Simulation summary

According to r²SCAN+rVV10, the (100) surface of CdHg2Zn2Se5 (Imm2) (8.3 Å film) has a theoretical smallest direct gap of 1.182 eV.